DFT results

formula & symmetry & functional & result \\
\hline
rhombohedral PdAu₂Zn₂ & R-3m & HSE06 hybrid DFT & elastic constant C33 171.9 GPa; elastic constant C44 53.04 GPa; Poisson's ratio (Hill average) 0.349; longitudinal speed of sound in a polycrystal 3.785 km/s; transverse speed of sound in a polycrystal 1.825 km/s; elastic Debye temperature 244.2 K \\
rhombohedral Sc₃S₂ & R-3m & DFT (PBEsol) & elastic constant C33 154.8 GPa; elastic constant C44 51.72 GPa; Drude plasma energy (mean over directions) 2.287 eV; Drude plasma energy (in the basal plane) 2.118 eV; Drude plasma energy (along c) 2.592 eV; resistivity times mean free path, ρλ (mean over directions) 21.03 10⁻¹⁶ Ω m² \\
trigonal Ti₄CSb₂P & P-3m1 & DFT (PBEsol) & elastic constant C33 222.0 GPa; elastic constant C44 115.1 GPa; Poisson's ratio (Hill average) 0.344 \\
Zr3Pt2RhZn3 & P-62m & DFT (PBEsol) & elastic constant C33 146.1 GPa; elastic constant C44 70.37 GPa; Poisson's ratio (Hill average) 0.368; longitudinal speed of sound in a polycrystal 4.500 km/s; transverse speed of sound in a polycrystal 2.059 km/s; elastic Debye temperature 270.2 K \\
trigonal NaAlS₂ & P-3m1 & DFT (PBEsol) & elastic constant C33 117.3 GPa; elastic constant C44 28.84 GPa; Poisson's ratio (Hill average) 0.242; longitudinal speed of sound in a polycrystal 6.606 km/s; transverse speed of sound in a polycrystal 3.856 km/s; elastic Debye temperature 487.3 K \\
tetragonal Mo₃Ru₂Cu & P4/mmm & DFT (PBEsol) & elastic constant C33 354.9 GPa; elastic constant C44 152.7 GPa; Drude plasma energy (mean over directions) 7.236 eV; Drude plasma energy (in the basal plane) 8.094 eV; Drude plasma energy (along c) 5.105 eV; resistivity times mean free path, ρλ (mean over directions) 5.552 10⁻¹⁶ Ω m² \\
VTiGe & P-62m & DFT (PBEsol) & elastic constant C33 219.5 GPa; elastic constant C44 82.02 GPa; Poisson's ratio (Hill average) 0.318; longitudinal speed of sound in a polycrystal 6.201 km/s; transverse speed of sound in a polycrystal 3.205 km/s; elastic Debye temperature 435.2 K \\
trigonal In₂AlP₂As & P-3m1 & DFT (PBEsol) & elastic constant C33 124.1 GPa; elastic constant C44 47.34 GPa; Poisson's ratio (Hill average) 0.314; longitudinal speed of sound in a polycrystal 4.928 km/s; transverse speed of sound in a polycrystal 2.567 km/s; elastic Debye temperature 317.4 K \\
trigonal CrZrWN₃ & P3m1 & DFT (PBEsol) & elastic constant C33 687.1 GPa; elastic constant C44 122.5 GPa; Poisson's ratio (Hill average) 0.273; longitudinal speed of sound in a polycrystal 7.304 km/s; transverse speed of sound in a polycrystal 4.083 km/s; elastic Debye temperature 628.2 K \\
tetragonal Ir₂ZnSi & P4/mmm & HSE06 hybrid DFT & elastic constant C33 262.0 GPa; elastic constant C44 93.61 GPa; Poisson's ratio (Hill average) 0.319; longitudinal speed of sound in a polycrystal 4.933 km/s; transverse speed of sound in a polycrystal 2.541 km/s; elastic Debye temperature 357.4 K \\
trigonal KNaSnF₆ & P312 & DFT (PBEsol) & elastic constant C33 22.54 GPa; elastic constant C44 11.84 GPa; Poisson's ratio (Hill average) 0.295; longitudinal speed of sound in a polycrystal 3.389 km/s; transverse speed of sound in a polycrystal 1.829 km/s; elastic Debye temperature 233.8 K \\
tetragonal Ta₃W₂V & P4/mmm & DFT (PBEsol) & elastic constant C33 341.2 GPa; elastic constant C44 57.68 GPa; Poisson's ratio (Hill average) 0.370; longitudinal speed of sound in a polycrystal 4.456 km/s; transverse speed of sound in a polycrystal 2.027 km/s; elastic Debye temperature 269.1 K \\
tetragonal gallium arsenate & I-4 & DFT (PBEsol) & elastic constant C33 38.93 GPa; elastic constant C44 15.02 GPa; longitudinal speed of sound in a polycrystal 3.480 km/s; transverse speed of sound in a polycrystal 2.003 km/s; elastic Debye temperature 260.8 K \\
tetragonal Y₂CuZnAs₂O₂ & P-4m2 & DFT (PBEsol) & elastic constant C33 99.90 GPa; elastic constant C44 35.54 GPa; Poisson's ratio (Hill average) 0.289; longitudinal speed of sound in a polycrystal 4.770 km/s; transverse speed of sound in a polycrystal 2.599 km/s; elastic Debye temperature 340.3 K \\
trigonal lithium indium telluride & P-3m1 & GAM & elastic constant C33 37.81 GPa; elastic constant C44 3.11 GPa; Poisson's ratio (Hill average) 0.396; longitudinal speed of sound in a polycrystal 2.452 km/s; transverse speed of sound in a polycrystal 1.017 km/s; elastic Debye temperature 110.0 K \\
trigonal Ca₃Mg₂Cu₂P₄ & P-3m1 & DFT (PBEsol) & elastic constant C33 101.7 GPa; elastic constant C44 48.10 GPa; Poisson's ratio (Hill average) 0.214; longitudinal speed of sound in a polycrystal 6.440 km/s; transverse speed of sound in a polycrystal 3.885 km/s; elastic Debye temperature 477.8 K \\
tetragonal CaAuMgSi₂ & I-4m2 & rev-vdW-DF2 & elastic constant C33 158.5 GPa; elastic constant C44 51.88 GPa; Poisson's ratio (Hill average) 0.247; longitudinal speed of sound in a polycrystal 5.017 km/s; transverse speed of sound in a polycrystal 2.907 km/s; elastic Debye temperature 358.1 K \\
trigonal Cr₆S & P-31m & GAM & elastic constant C33 284.4 GPa; elastic constant C44 94.33 GPa; Poisson's ratio (Hill average) 0.329; longitudinal speed of sound in a polycrystal 6.772 km/s; transverse speed of sound in a polycrystal 3.421 km/s; elastic Debye temperature 497.0 K \\
tetragonal RbNa₂CuO₂ & I4mm & DFT (PBEsol) & elastic constant C33 35.37 GPa; elastic constant C44 0.77 GPa; Poisson's ratio (Hill average) 0.411 \\
CoNiCuAl2 & P3m1 & HSE06 hybrid DFT & elastic constant C33 280.8 GPa; elastic constant C44 40.30 GPa; Poisson's ratio (Hill average) 0.331; longitudinal speed of sound in a polycrystal 6.000 km/s; transverse speed of sound in a polycrystal 3.018 km/s; elastic Debye temperature 428.8 K \\
rhombohedral NaMgZnBO₃Br₂ & R3 & DFT (PBEsol) & elastic constant C33 33.79 GPa; elastic constant C44 5.75 GPa; Poisson's ratio (Hill average) 0.332; longitudinal speed of sound in a polycrystal 4.210 km/s; transverse speed of sound in a polycrystal 2.113 km/s; elastic Debye temperature 255.6 K \\
theta-TaN & P-6m2 & DFT (PBEsol) & elastic constant C33 861.8 GPa; elastic constant C44 256.7 GPa; highest zone-centre vibration of the computed cell 590.9 cm⁻¹; Poisson's ratio (Hill average) 0.214; longitudinal speed of sound in a polycrystal 6.825 km/s; transverse speed of sound in a polycrystal 4.116 km/s \\
tetragonal Sc₂ZnSi₂ & P4/mbm & DFT (PBEsol) & elastic constant C33 190.0 GPa; elastic constant C44 103.5 GPa; Poisson's ratio (Hill average) 0.203; longitudinal speed of sound in a polycrystal 7.038 km/s; transverse speed of sound in a polycrystal 4.294 km/s; elastic Debye temperature 551.9 K \\
tetragonal Sc₄HfRu & P4/mmm & HSE06 hybrid DFT & elastic constant C33 108.4 GPa; elastic constant C44 58.48 GPa; Poisson's ratio (Hill average) 0.246; longitudinal speed of sound in a polycrystal 5.031 km/s; transverse speed of sound in a polycrystal 2.922 km/s; elastic Debye temperature 344.0 K \\
rhombohedral CdPtH₆ & R-3 & DFT (PBEsol) & elastic constant C33 85.68 GPa; elastic constant C44 10.62 GPa; Poisson's ratio (Hill average) 0.321; longitudinal speed of sound in a polycrystal 2.605 km/s; transverse speed of sound in a polycrystal 1.338 km/s; elastic Debye temperature 214.8 K \\
tetragonal LaRuCoB₂ & I-4m2 & HSE06 hybrid DFT & elastic constant C33 199.8 GPa; elastic constant C44 32.84 GPa; Poisson's ratio (Hill average) 0.274; longitudinal speed of sound in a polycrystal 5.505 km/s; transverse speed of sound in a polycrystal 3.073 km/s; elastic Debye temperature 417.8 K \\
tetragonal HfV₂Al₄ & I4/mmm & DFT (PBEsol) & elastic constant C33 269.9 GPa; elastic constant C44 100.5 GPa; Poisson's ratio (Hill average) 0.222; longitudinal speed of sound in a polycrystal 6.651 km/s; transverse speed of sound in a polycrystal 3.977 km/s; elastic Debye temperature 526.9 K \\
Ge2Bi2S2Te3 & R3m & rVV10 & elastic constant C33 37.81 GPa; elastic constant C44 16.72 GPa; Poisson's ratio (Hill average) 0.306 \\
tetragonal BaMg₄Ga₂Sn & P4/mmm & HSE06 hybrid DFT & elastic constant C33 76.22 GPa; elastic constant C44 36.04 GPa; Poisson's ratio (Hill average) 0.211; longitudinal speed of sound in a polycrystal 4.502 km/s; transverse speed of sound in a polycrystal 2.724 km/s; elastic Debye temperature 302.7 K \\
HfMoB4 & P6/mmm & DFT (PBEsol) & elastic constant C33 485.7 GPa; elastic constant C44 222.5 GPa; Poisson's ratio (Hill average) 0.203; longitudinal speed of sound in a polycrystal 7.770 km/s; transverse speed of sound in a polycrystal 4.742 km/s; elastic Debye temperature 745.5 K \\
tetragonal TaW₅Rh₂ & P-4m2 & DFT (PBEsol) & elastic constant C33 552.0 GPa; elastic constant C44 83.39 GPa; Poisson's ratio (Hill average) 0.318; longitudinal speed of sound in a polycrystal 5.147 km/s; transverse speed of sound in a polycrystal 2.658 km/s; elastic Debye temperature 355.6 K \\
Hf4AgN2S & P-6m2 & DFT (PBEsol) & elastic constant C33 294.6 GPa; elastic constant C44 87.17 GPa; Poisson's ratio (Hill average) 0.294; longitudinal speed of sound in a polycrystal 4.889 km/s; transverse speed of sound in a polycrystal 2.643 km/s; elastic Debye temperature 357.4 K \\